Calculated properties

Crystal & Space group & Functional & ΔE$_{f}$ [eV/atom] \\
\hline
TiTaNi2Al2Si2 & Pmm2 & GGA-PBEsol & -0.38 \\